We ran r²SCAN+rVV10 on 1T-niobium ditelluride and found that its bulk modulus is 33 GPa.

We ran r²SCAN+U on SrMnO2I (Cmcm) and found that its formation enthalpy is -2.31 eV atom⁻¹.

We ran r2SCAN meta-GGA on lutetium indium aluminum phosphide (LuIn₃Al₈P₁₂) (P1, triclinic) and found that its ion-clamped dielectric constant (r²SCAN) is 7.92.

When a neutral C vacancy in Hf3TaC4 (R-3m) (C-rich) is calculated with r2SCAN meta-GGA, the formation energy E_f is 1.08 eV.

When SrV4O10 (P-1) is calculated with r2SCAN meta-GGA, the calculated minimum direct band gap is 0.70 eV and the calculated band gap with SOC is 0.66 eV.

We ran the study of doping limits (r²SCAN, against HSE06's band edges) on Cu2GeTeS2 (Imm2) and found that its upper limit of the Fermi level under n-type doping, measured down from the CBM is 0.26 eV, its p-type dopability limit above the valence band edge is -0.49 eV and its larger of the n-type and p-type doping limits is 0.26 eV.

We ran HSE06 hybrid DFT on lithium tantalum oxide (Li₂Ta₄O₁₁) (R3̄c, rhombohedral) and found that its calculated minimum direct band gap is 5.21 eV, its calculated band gap with SOC is 4.91 eV, its crystallographic density D_x is 7.46 g/cc and its energy above the convex hull of competing phases is 23 meV atom⁻¹.

When tin tungsten oxide (Sn₃WO₆) (C2/c, monoclinic) is calculated with G0W0 with spin-orbit coupling, the calculated band gap is 3.19 eV.